DFT results

Crystal & Symmetry & System & Functional & Bulk modulus [GPa] \\
\hline
Ca$_3$BaSe$_4$ & No. 65 & - & GGA-PBEsol & 48 \\
InCdBa & No. 12 & - & PET-OMat-S (machine-learned potential) & 27 \\
HgCd$_2$S$_3$ & No. 44 & - & MACE-MPA-0 (machine-learned potential) & 50 \\
Ca6SO2Br6 & P-31m & on the lattice of Ca6SO2Cl6 & SevenNet-l3i5+D3(BJ) (machine-learned potential) & 59 \\
AlCu$_4$Y$_5$ & No. 123 & lattice fixed to that of Sc$_5$Cu$_4$Al & PET-OMat-S (machine-learned potential) & 144 \\
Zn$_2$CaO$_3$ & No. 71 & - & HSE & 135 \\
YCrRh6 & P4/mmm & - & DFT-LDA & 240 \\
Cu$_3$Ag$_5$ & No. 10 & - & PET-OMAD-S (machine-learned potential) & 126 \\
CsRbCd2SbP & P-3m1 & on the lattice of CsRbZn2SbP & PET-OMat-S (machine-learned potential) & 36 \\
Sc$_3$MgO & No. 65 & - & MACE-MPA-0 (machine-learned potential) & 86 \\
CoFeCaC$_2$ & No. 119 & - & r²SCAN & 143 \\
W$_5$Ti$_4$Al & No. 123 & - & GGA-PBEsol & 206 \\
GaFeMn$_6$O$_2$ & No. 225 & - & r²SCAN & 73 \\
IrFe$_4$Ti & No. 216 & - & GGA-PBEsol & 220 \\
CoRu$_2$MgC & No. 123 & - & HSE & 244 \\
SnY$_3$Mg$_2$ & No. 164 & - & PET-OMat-S (machine-learned potential) & 47 \\